Computed values

r2SCAN+rVV10 run on MoS6W2 [P-6m2] finished: number of 5d electrons per tungsten atom in filled states = 4.9, number of 4d electrons per molybdenum atom in filled states = 5.1, occupied Mo 4d band centre relative to the VBM = -3.73 eV, number of 3p electrons per sulfur atom in filled states = 4.3, occupied S 3p band centre relative to the VBM = -4.05 eV
DFT-r2SCAN run on Ba6SbSi2 [Immm] finished: number of 5p electrons per barium atom in filled states = 6.0, centroid of the occupied Ba 5p PDOS (EF = 0) = -14.43 eV, number of 3p electrons per silicon atom in filled states = 4.0, centroid of the occupied Si 3p PDOS (EF = 0) = -1.50 eV, number of 5s electrons per antimony atom in filled states = 1.8, centroid of the occupied Sb 5s PDOS (EF = 0) = -8.90 eV
r2SCAN+rVV10 run on C30H22Cl6N6Pd [P-1] finished: number of 1s electrons per hydrogen atom in filled states = 0.7, occupied H 1s band centre relative to the VBM = -6.49 eV, number of 3p electrons per chlorine atom in filled states = 5.1, occupied Cl 3p band centre relative to the VBM = -3.75 eV
DFT-r2SCAN run on Pd5ScTe [P4/mmm] finished: number of 5p electrons per tellurium atom in filled states = 4.1, centroid of the occupied Te 5p PDOS (EF = 0) = -4.93 eV
DFT-r2SCAN run on AuCuNbZn [P4mm] finished: number of 3d electrons per zinc atom in filled states = 10, centroid of the occupied Zn 3d PDOS (EF = 0) = -7.70 eV
DFT-r2SCAN run on CaInGa [P63mc] finished: number of 5s electrons per indium atom in filled states = 1.1, centroid of the occupied In 5s PDOS (EF = 0) = -6.36 eV, number of 5p electrons per indium atom in filled states = 2.5, centroid of the occupied In 5p PDOS (EF = 0) = -2.94 eV, number of 4s electrons per gallium atom in filled states = 1.2, centroid of the occupied Ga 4s PDOS (EF = 0) = -6.84 eV
r2SCAN+U run on Ba4CaCu2F28V4 [C2] finished: number of 2p electrons per fluorine atom in filled states = 5.7, occupied F 2p band centre relative to the VBM = -4.78 eV
DFT-r2SCAN run on Mg3SrZn3 [P6_3/m] finished: number of 3d electrons per zinc atom in filled states = 10, centroid of the occupied Zn 3d PDOS (EF = 0) = -7.57 eV
DFT-r2SCAN run on O7RhSbY2 [Imma] finished: number of 4d electrons per yttrium atom in filled states = 1.1, occupied Y 4d band centre relative to the VBM = -4.96 eV, number of 4d electrons per rhodium atom in filled states = 7.3, occupied Rh 4d band centre relative to the VBM = -2.41 eV, number of 5s electrons per antimony atom in filled states = 0.7, occupied Sb 5s band centre relative to the VBM = -10.18 eV
DFT-r2SCAN run on Ir2Rh [P-3m1] finished: number of 4d electrons per rhodium atom in filled states = 8.2, centroid of the occupied Rh 4d PDOS (EF = 0) = -3.24 eV, number of 5d electrons per iridium atom in filled states = 7.8, centroid of the occupied Ir 5d PDOS (EF = 0) = -3.93 eV
DFT-r2SCAN run on LaMgPd4Sb2 [R-3m] finished: number of 5s electrons per antimony atom in filled states = 1.5, centroid of the occupied Sb 5s PDOS (EF = 0) = -10.12 eV, number of 5p electrons per antimony atom in filled states = 3.6, centroid of the occupied Sb 5p PDOS (EF = 0) = -3.61 eV
DFT-r2SCAN run on CuGe2SiP4 [I-42m] finished: number of 3p electrons per phosphorus atom in filled states = 3.7, centroid of the occupied P 3p PDOS (EF = 0) = -5.23 eV
DFT-r2SCAN run on CuNiZn2 [P4/mmm] finished: number of 3d electrons per nickel atom in filled states = 9.1, centroid of the occupied Ni 3d PDOS (EF = 0) = -1.78 eV, number of 3d electrons per copper atom in filled states = 9.8, centroid of the occupied Cu 3d PDOS (EF = 0) = -3.49 eV, number of 3d electrons per zinc atom in filled states = 10, centroid of the occupied Zn 3d PDOS (EF = 0) = -7.69 eV
r2SCAN+rVV10 run on Br2NbSe2 [C2/m] finished: number of 4d electrons per niobium atom in filled states = 4.0, number of 4p electrons per selenium atom in filled states = 4.1, occupied Se 4p band centre relative to the VBM = -3.68 eV, number of 4p electrons per bromine atom in filled states = 5.3, occupied Br 4p band centre relative to the VBM = -3.08 eV
r2SCAN+rVV10 run on Po4UYb [Imm2] finished: number of 5f electrons per uranium atom in filled states = 2.9, centroid of the occupied U 5f PDOS (EF = 0) = -0.74 eV, number of 6p electrons per polonium atom in filled states = 4.2, centroid of the occupied Po 6p PDOS (EF = 0) = -2.26 eV
r2SCAN+rVV10 run on Nb5RhTe12 [C2/m] finished: number of 4d electrons per rhodium atom in filled states = 8.3, centroid of the occupied Rh 4d PDOS (EF = 0) = -2.92 eV, number of 4d electrons per niobium atom in filled states = 4.3, centroid of the occupied Nb 4d PDOS (EF = 0) = -2.60 eV, number of 5s electrons per tellurium atom in filled states = 1.8, centroid of the occupied Te 5s PDOS (EF = 0) = -11.42 eV
DFT-r2SCAN run on Mo6NbTa2W3 [Immm] finished: number of 5d electrons per tantalum atom in filled states = 3.9, centroid of the occupied Ta 5d PDOS (EF = 0) = -2.47 eV, number of 4d electrons per niobium atom in filled states = 4.2, centroid of the occupied Nb 4d PDOS (EF = 0) = -2.45 eV, number of 5d electrons per tungsten atom in filled states = 4.8, centroid of the occupied W 5d PDOS (EF = 0) = -2.67 eV
DFT-r2SCAN run on BaSrPdAu [Amm2] finished: number of 5p electrons per barium atom in filled states = 6.0, centroid of the occupied Ba 5p PDOS (EF = 0) = -14.06 eV, number of 4d electrons per palladium atom in filled states = 9.7, centroid of the occupied Pd 4d PDOS (EF = 0) = -2.51 eV, number of 5d electrons per gold atom in filled states = 9.8, centroid of the occupied Au 5d PDOS (EF = 0) = -4.79 eV
DFT-r2SCAN run on Zr2FeCu [P4/mmm] finished: number of 4d electrons per zirconium atom in filled states = 3.2, centroid of the occupied Zr 4d PDOS (EF = 0) = -2.10 eV, number of 3d electrons per iron atom in filled states = 6.8, centroid of the occupied Fe 3d PDOS (EF = 0) = -1.86 eV, number of 3d electrons per copper atom in filled states = 9.6, centroid of the occupied Cu 3d PDOS (EF = 0) = -3.40 eV
DFT-r2SCAN run on InTe2O5F [C2221] finished: number of 5s electrons per indium atom in filled states = 0.5, occupied In 5s band centre relative to the VBM = -5.49 eV, number of 5p electrons per indium atom in filled states = 0.7, occupied In 5p band centre relative to the VBM = -3.97 eV, number of 5s electrons per tellurium atom in filled states = 1.4, occupied Te 5s band centre relative to the VBM = -7.89 eV
r2SCAN+rVV10 run on BiLa5Te5 [C2/m] finished: number of 5d electrons per lanthanum atom in filled states = 2.0, number of 4f electrons per lanthanum atom in filled states = 0.2, centroid of the occupied La 4f PDOS (EF = 0) = -2.36 eV, number of 6s electrons per bismuth atom in filled states = 1.5, centroid of the occupied Bi 6s PDOS (EF = 0) = -10.96 eV, number of 6p electrons per bismuth atom in filled states = 3.7
DFT-r2SCAN run on Pt4RhTa [C2/m] finished: number of 5d electrons per tantalum atom in filled states = 3.7, centroid of the occupied Ta 5d PDOS (EF = 0) = -3.76 eV, number of 4d electrons per rhodium atom in filled states = 8.3, centroid of the occupied Rh 4d PDOS (EF = 0) = -2.85 eV, number of 5d electrons per platinum atom in filled states = 8.9, centroid of the occupied Pt 5d PDOS (EF = 0) = -3.83 eV
DFT-r2SCAN run on Ga2In2Sc5 [Cmce] finished: number of 3d electrons per scandium atom in filled states = 1.7, centroid of the occupied Sc 3d PDOS (EF = 0) = -1.44 eV, number of 5s electrons per indium atom in filled states = 1.3, centroid of the occupied In 5s PDOS (EF = 0) = -5.64 eV, number of 5p electrons per indium atom in filled states = 2.5, centroid of the occupied In 5p PDOS (EF = 0) = -1.84 eV
DFT-r2SCAN run on LaPdY [P2_1/c] finished: number of 4d electrons per palladium atom in filled states = 9.2, centroid of the occupied Pd 4d PDOS (EF = 0) = -3.59 eV
DFT-r2SCAN run on KGdP4O12 [C2/c] finished: number of 3p electrons per potassium atom in filled states = 6.0, occupied K 3p band centre relative to the VBM = -11.09 eV, number of 5d electrons per gadolinium atom in filled states = 1.1, occupied Gd 5d band centre relative to the VBM = -3.61 eV, number of 4f electrons per gadolinium atom in filled states = 7.0, occupied Gd 4f band centre relative to the VBM = -2.04 eV
DFT-r2SCAN run on Sr8La3Ru3O21 [P1] finished: number of 5d electrons per lanthanum atom in filled states = 1.2, occupied La 5d band centre relative to the VBM = -2.63 eV, number of 4f electrons per lanthanum atom in filled states = 0.2, occupied La 4f band centre relative to the VBM = -1.70 eV, number of 4d electrons per ruthenium atom in filled states = 5.5, occupied Ru 4d band centre relative to the VBM = -4.52 eV
DFT-r2SCAN run on In2O3 [Pbcn] finished: number of 5s electrons per indium atom in filled states = 0.6, occupied In 5s band centre relative to the VBM = -4.44 eV, number of 5p electrons per indium atom in filled states = 0.7, occupied In 5p band centre relative to the VBM = -2.73 eV, number of 2p electrons per oxygen atom in filled states = 4.9, occupied O 2p band centre relative to the VBM = -1.80 eV
DFT-r2SCAN run on NbNi2Sb [P6_3/mmc] finished: number of 5p electrons per antimony atom in filled states = 3.6, centroid of the occupied Sb 5p PDOS (EF = 0) = -5.14 eV
DFT-r2SCAN run on YAuGa [Imm2] finished: number of 4d electrons per yttrium atom in filled states = 2.0, centroid of the occupied Y 4d PDOS (EF = 0) = -2.74 eV, number of 5d electrons per gold atom in filled states = 9.5, centroid of the occupied Au 5d PDOS (EF = 0) = -5.24 eV, number of 4s electrons per gallium atom in filled states = 1.2, centroid of the occupied Ga 4s PDOS (EF = 0) = -6.79 eV
DFT-r2SCAN run on NiRhScSn [F-43m] finished: number of 3d electrons per scandium atom in filled states = 1.9, centroid of the occupied Sc 3d PDOS (EF = 0) = -2.62 eV, number of 3d electrons per nickel atom in filled states = 8.9, centroid of the occupied Ni 3d PDOS (EF = 0) = -2.02 eV, number of 4d electrons per rhodium atom in filled states = 8.5, centroid of the occupied Rh 4d PDOS (EF = 0) = -2.78 eV
DFT-r2SCAN run on Zr2TiNiPd3As4 [Pm] finished: number of 4d electrons per palladium atom in filled states = 9.2, centroid of the occupied Pd 4d PDOS (EF = 0) = -3.69 eV, number of 4s electrons per arsenic atom in filled states = 1.6, centroid of the occupied As 4s PDOS (EF = 0) = -12.06 eV, number of 4p electrons per arsenic atom in filled states = 3.8, centroid of the occupied As 4p PDOS (EF = 0) = -4.13 eV
DFT-r2SCAN run on AsNiS [P2_1/c] finished: number of 3d electrons per nickel atom in filled states = 8.7, centroid of the occupied Ni 3d PDOS (EF = 0) = -2.78 eV, number of 4s electrons per arsenic atom in filled states = 1.8, centroid of the occupied As 4s PDOS (EF = 0) = -11.33 eV, number of 4p electrons per arsenic atom in filled states = 3.3, centroid of the occupied As 4p PDOS (EF = 0) = -4.33 eV